| formula | symmetry | system | functional | remark | result |
|---|---|---|---|---|---|
| tetragonal CdNa₂GeSe₄ | I4̄ | Ga incorporated on the Ge sublattice (GaGe), sublattice concentration 1/4 | SG4 | doubtful: it includes the strain energy of another functional's geometry | substitution energy 0.45 eV |
| Mg9In2Al | P4/mmm | Cd substituting for Mg (site 1 of 4), 1 in 36 | r²SCAN+SOC | - | average DOS within approximately ±0.4 eV of the Fermi level 0.372 states/eV per atom |
| tetragonal AgBa₂SbO₆ (100) surface | I4/m | 5.6 Å thick layer | HSE03 | - | calculated smallest valence-to-conduction band gap at the same k-point 1.240 eV |
| rhombohedral Al₄Pt₃Rh | R3 | neutral Rh vacancy defect (VRh), 32 atoms per supercell | HISS | - | average DOS within approximately ±0.4 eV of the Fermi level 0.308 states/eV per atom |
| tetragonal In₈CuAgNi₂ | P422 | - | MACE-MPA-0 (machine-learned potential) | - | polycrystalline shear modulus in the Voigt-Reuss-Hill approximation 18.84 GPa; E_VRH 51.36 GPa; single-crystal elastic constant C11 97.78 GPa; single-crystal elastic constant C12 52.67 GPa; single-crystal elastic constant C13 44.69 GPa; single-crystal elastic constant C33 85.38 GPa |
| NiAs-type titanium(II) selenide | - | Re incorporated on the Ti sublattice (ReTi), sublattice concentration 1/18 | HSE06 | - | average DOS within approximately ±0.4 eV of the Fermi level 0.452 states/eV per atom |
| orthorhombic Ni₅Fe₄ | Immm | - | r2SCAN | - | calculated E_gap 0.00 eV |
| orthorhombic ZrGe₃ (001) surface | Cmcm | 11.5 Å thick layer | r2SCAN | - | E_surf 0.96 J/m^2 |
| hexagonal In₂Pd₄ZrHf (112̄0) surface | P6̄m2 | 6.7 Å thick layer | r2SCAN | - | average DOS within approximately ±0.2 eV of the Fermi level 0.760 states/eV per atom |
| wurtzite BP | P63mc | Sb substituting for P, 1 in 36 | PBEsol | - | substitution energy 2.55 eV |
| tetragonal TiZr₂Hf₂N₅ (110) surface | I4mm | 6.7 Å thick layer | vdW-DF-cx | - | electron work function 2.30 eV |
| MgFe3C | Pm-3m | - | r2SCAN | doubtful | speed of sound (longitudinal, polycrystalline) 5.819 km s⁻¹; transverse acoustic velocity vT in polycrystalline form 2.589 km s⁻¹; Debye characteristic temperature from elastic data 382.0 K |
| monoclinic Pb₃MgS₃Se (010) surface | Cm | 10.2 Å thick layer | HISS | doubtful: it includes the strain energy of another functional's geometry | E_surf 0.41 J/m^2 |
| V4Fe5Al | P4/mmm | (110) surface, 8.0 Å film | PBEsol | - | E_surf 2.65 J/m^2 |
| Fe8Co2Si | C2/m | (100) surface, 20.6 Å film | PBEsol | - | average DOS within approximately ±0.2 eV of the Fermi level 0.827 states/eV per atom; degree of spin polarisation around EF -10.34 %; maximum atom-resolved spin moment 2.733 μ_B |
| cubic Al₂CuRu (110) surface | Fm3̄m | 4.2 Å thick layer | vdW-DF-C09 | - | average DOS within approximately ±0.2 eV of the Fermi level 0.534 states/eV per atom |